Computed values

Crystal, Symmetry, System, experiment, Method, Remark, Result
TaN, No. 187, "brittle cleavage along a (10-10) sheet of O solutes occupying N lattice sites, WC-type structure, 2.95 O per nm² or 1 per 4 primitive cells of the plane, neutral cell, cut between atomic planes 1.70 Å apart, with N outermost on one side and Ta on the other, with O on the relaxed surface after cleaving", -, r²SCAN, "r2SCAN probably overstates the clean faces' magnetism; the clean faces are a reconstruction, which may need heat to form", "work function (of the face with O, on the side cut with N outermost) 4.53 eV"
MoSi2, No. 139, "brittle cleavage along a (001) sheet of Si solutes occupying Mo lattice sites, C11b structure, 2.44 Si per nm² or 1 per 4 primitive cells of the plane, neutral cell, cut between atomic planes 1.33 Å apart, with Si outermost on both sides, with Si on the relaxed surface after cleaving", -, r²SCAN, -, work function (of the face with Si) 4.63 eV
Ni(401), No. 225, "miscut from (100), without reconstruction", "Ni (Fm-3m): work function = 4.9 eV (approximate value, surface cleanliness uncertain)", RPBE on rescaled PBEsol geometries, not checked against measurements, work function 4.46 eV
NiSi2(100), No. 225, "fluorite structure, 16.2 Å slab, stepped cleavage, lateral cell 5.38 Å by 5.38 Å", NiSi2 (Fm-3m): work function = 5.03 eV, r²SCAN, -, work function 4.79 eV